tetragonal Au2Nb3 (110) in I4/mmm, 4.8 Å slab
functional: DFT-HSE06
E_vac − E_F: 4.41 eV

hexagonal AlSc2Zn3 (10-10) in P6_3/mmc, 4.5 Å slab
functional: MS-B86bl
E_vac − E_F: 3.45 eV

orthorhombic Ga4Mg2Zn3 (110) in Fmmm, 4.4 Å slab
functional: DFT-HSE06
remark: doubtful: the cells may differ in a second way, such as a distortion that only some of them made, so their differences needn't come from the stated change
E_vac − E_F: 4.14 eV

hexagonal CMo2N2Ta (11-20) in P-6m2, 5.8 Å slab
functional: DFT-r2SCAN
E_vac − E_F: 4.39 eV

hexagonal AlHfNiPd (11-20) in P-6m2, 4.1 Å slab
functional: HISS
E_vac − E_F: 4.38 eV

orthorhombic Mo4NbW (100) in Cmm2, 9.5 Å slab
functional: HISS
E_vac − E_F: 3.89 eV

hexagonal AuInZr (11-20) in P6_3mc, 4.6 Å slab
functional: DFT-r2SCAN
E_vac − E_F: 4.39 eV

PdSr2, (001)-cut slab, roughly 10 Å in thickness, outermost Sr sites occupied by Ca
functional: DFT-r2SCAN
E_vac − E_F: 2.53 eV

hexagonal Cr2N (10-10), 16.3 Å slab
functional: DFT (LDA)
E_vac − E_F: 4.22 eV
experiment: Cr2N (P-31m): work function = 3.45 eV (film, ion-plasma coating, glow-discharge cleaned, contact potential difference)

trigonal Hf3N4Sc2 (10-10) in P-3m1, 8.3 Å slab
functional: DFT-r2SCAN
E_vac − E_F: 3.77 eV

tetragonal IrSrTi (100) in P4/nmm, 8.6 Å slab
functional: SCAN+rVV10
E_vac − E_F: 3.09 eV

trigonal CN3Zr4 (11-20) in P-3m1, 8.0 Å slab
functional: DFT (LDA)
E_vac − E_F: 3.74 eV

monoclinic CoCr2Se4 (110) in C2/m, 3.4 Å slab
functional: DFT-PBEsol
remark: doubtful
E_vac − E_F: 4.76 eV

WCo5Pt6 in Cmmm, (010) surface, 11.3 Å film
functional: DFT-r2SCAN
E_vac − E_F: 4.81 eV

Ca2MgRh3, (10-10)-cut slab, roughly 10 angstroms thick, using the ordered phase's crystallographic axes, outermost calcium atoms replaced by barium
functional: DFT-r2SCAN
E_vac − E_F: 2.05 eV

cubic BaCuSi (001) in P2_13, 13.1 Å slab
functional: r2SCAN+SOC
E_vac − E_F: 2.86 eV